DFT results

* rhombohedral Hf2LuNaO6 (R3, #146): r2SCAN+rVV10 ΔEf -3.56 eV per atom